First-principles data

formula & space group & system & functional & remark & result \\
\hline
Mg at the (11-24)[1-100] symmetric tilt grain boundary of hcp Ru & - & ground-state interstitial site, Γ = 1/0.65 atoms/nm² & DFT (r2SCAN) & this method missed its lab check & segregation energy from a substitutional site in bulk Ru (negative if bound) 0.60 eV \\
α-Al2O3 & R-3c, rhombohedral & Cr atom occupying an Al lattice site, charge +1, spin 1, about C1 symmetry, nucleus: O with 1 Cr at 1.87 Å and 3 Al at 1.88 to 2.01 Å, 1.87 Å from the atom with the most spin & DD-PBE0 on HSE06 geometries & - & isotropic ¹⁷O hyperfine coupling a 2.47 MHz; axial ¹⁷O hyperfine coupling b (A∥ = a + 2b) 2.53 MHz; quadrupole coupling eQVzz/h of ¹⁷O -3.01 MHz; net spin on the atom (in its Voronoi cell) 0.018 electrons \\
CuAl2 & I4/mcm, tetragonal & C16 phase, under uniaxial tensile stress along [110] & DFT (r2SCAN) & the structure may change to another form before the highest stress; past the first instability in r2SCAN & transverse strain (along [001], at 15% tensile strain) -0.9 %; transverse strain (along [001], at 17.5% tensile strain) -0.7 %; transverse strain (along [001], at 20% tensile strain) -0.3 %; transverse strain (along [001], at 22.5% tensile strain) -0.4 %; transverse strain (along [001], at 25% tensile strain) -1.2 %; transverse strain (along [001], at 26.2% tensile strain) -1.4 % \\
gaseous GeCp(OH) & - & name: (cyclopentadienyl)(hydroxo)germanium & binary-encounter-Bethe (BEB) theory on G0W0 levels//ωB97X-D3(BJ) & not checked against measurements & total electron-impact ionization cross section at 70 eV 17.9 Å²; total electron-impact ionization cross section at 100 eV 17.3 Å²; total electron-impact ionization cross section at 200 eV 13.5 Å²; total electron-impact ionization cross section at 500 eV 7.88 Å²; total electron-impact ionization cross section at 1000 eV 4.76 Å² \\
wet-etch step in which HF in water breaks the Si-O bond of the SiGe cluster model Si(GeH3)3-OH & - & with 3 extra explicit water molecules and 1 M etchant, via an associative route & LC-ωPBE-D3(BJ)/SMD//B3LYP-D4 & this method missed its lab check & Gibbs energy barrier at 25 °C (largest rise from the reactants or any minimum reached first) 65.9 kJ/mol; log10 of the Eyring rate per bond in s⁻¹ (25 °C, 1 mol/L of etchant) 1.2 \\
interstitial H defect in the near-interface region of an amorphous HfO2/monolayer MoS2 stack & - & ML MoS2, d = 0.4 Å from interface 2, coordinated by 1 O for q = +1 and by 1 Hf for q = -1 & HSE06+D3(BJ) & one site in one model & net spin moment (charge state 0) 1 μB; length of the H atom's shortest bond, to S (charge state 0) 1.374 Å; intrinsic atomic orbital (IAO) charge of the H atom (charge state 0) 0.09 e; largest Hirshfeld spin of one atom, on Mo (charge state 0) 0.66 μB \\
cleavage of hydrogen from surface-bound CNH, with CN and H both staying adsorbed, on Ni2Al3(10-11) terminated by aluminum & - & - & rev-vdW-DF2 & not checked against measurements & reaction energy (each species adsorbed separately) -0.18 eV \\
polar orthorhombic (Pca21) HfO2 with N on 3.12% of the anion sites and H on 3.12% of the anion sites & - & stress-free, Hf32O60N2H2 cell, uniform polarization reversal with the polar and spacer layers swapping roles & DFT (r2SCAN) & not checked against measurements; another path to the same state is lower & switching barrier 88.9 meV per formula unit \\